First-principles data

At the PBE level, SbTaO4 (#65) shows a G_VRH of 62.78 GPa, an E_Hill of 165.3 GPa, a Poisson's ratio from the Hill-averaged bulk and shear moduli of 0.316, a polycrystalline longitudinal elastic wave velocity vl of 5.646 km s⁻¹ and an isotropic aggregate VS of 2.926 km s⁻¹.
At the PET-OMat-S (machine-learned potential) level, Sb2FeNiS2 (Pm) shows a G_VRH of 31.38 GPa, an E_Hill of 83.27 GPa, a Poisson's ratio from the Hill-averaged bulk and shear moduli of 0.327, a polycrystalline longitudinal elastic wave velocity vl of 4.294 km s⁻¹, an isotropic aggregate VS of 2.179 km s⁻¹ and a θD from elastic constants of 279.1 K.
At the PBE level, AlIn2N3 (#164) shows a G_VRH of 104.9 GPa, an E_Hill of 264.5 GPa, an elastic tensor component C11 of 333.7 GPa, an elastic tensor component C12 of 129.8 GPa and an elastic tensor component C13 of 83.44 GPa.
According to PET-MAD-S 1.6 (machine-learned potential), CdHgSe2 (Pmn21) has a G_VRH of 14.04 GPa, an E_Hill of 38.30 GPa, a Poisson's ratio from the Hill-averaged bulk and shear moduli of 0.364, a polycrystalline longitudinal elastic wave velocity vl of 3.142 km s⁻¹, an isotropic aggregate VS of 1.451 km s⁻¹ and a θD from elastic constants of 157.8 K.
At the EAM (force field) level, CuAl3 (#123) shows a G_VRH of 61.05 GPa, an E_Hill of 161.3 GPa, an energy per atom referenced to the Cmmm structure of -41.77 meV per atom, a Poisson's ratio from the Hill-averaged bulk and shear moduli of 0.321, a polycrystalline longitudinal elastic wave velocity vl of 7.367 km s⁻¹ and an isotropic aggregate VS of 3.782 km s⁻¹.
At the PET-MAD-S 1.6 (machine-learned potential) level, In3Ga3P5As (#156) shows a G_VRH of 36.81 GPa, an E_Hill of 93.67 GPa, an elastic tensor component C11 of 122.5 GPa, an elastic tensor component C12 of 43.62 GPa, an elastic tensor component C13 of 35.15 GPa and an elastic tensor component C33 of 145.3 GPa.
According to PET-OMat-S (machine-learned potential), Fe2Co2Pd3 (#107) has a G_VRH of 61.66 GPa, an E_Hill of 164.0 GPa, an elastic tensor component C11 of 240.0 GPa, an elastic tensor component C12 of 87.39 GPa, an elastic tensor component C13 of 144.5 GPa and an elastic tensor component C33 of 216.4 GPa.
According to PET-OMat-S (machine-learned potential), cubic CsSnCl3 (#221) has a G_VRH of 9.29 GPa, an E_Hill of 24.45 GPa, an elastic tensor component C11 of 48.10 GPa, an elastic tensor component C12 of 9.12 GPa, an elastic tensor component C44 of 5.37 GPa and a Poisson's ratio from the Hill-averaged bulk and shear moduli of 0.316.
According to PET-MAD-S 1.6 (machine-learned potential), C15 CaPd2 has a G_VRH of 34.29 GPa, an E_Hill of 92.35 GPa, an elastic tensor component C11 of 130.5 GPa, an elastic tensor component C12 of 85.26 GPa, an elastic tensor component C44 of 45.32 GPa and a Poisson's ratio from the Hill-averaged bulk and shear moduli of 0.347.
At the PBE level, ordered InGa0.5Al0.5Se3 (#187) (remark: doubtful) shows a G_VRH of 18.91 GPa, an E_Hill of 51.06 GPa, an elastic tensor component C11 of 78.27 GPa, an elastic tensor component C12 of 59.80 GPa, an elastic tensor component C13 of 32.03 GPa and an elastic tensor component C33 of 107.0 GPa.
According to PET-OMat-S (machine-learned potential), Ba2CuMoSe6 (#87) has a G_VRH of 15.82 GPa, an E_Hill of 42.44 GPa, an elastic tensor component C11 of 113.3 GPa, an elastic tensor component C12 of 37.55 GPa, an elastic tensor component C13 of 25.50 GPa and an elastic tensor component C33 of 44.77 GPa.
According to PET-OMat-S (machine-learned potential), TaVN2 (P-6m2) has a G_VRH of 224.0 GPa, an E_Hill of 545.3 GPa, an elastic tensor component C11 of 617.7 GPa, an elastic tensor component C12 of 161.3 GPa, an elastic tensor component C13 of 139.6 GPa and an elastic tensor component C33 of 788.0 GPa.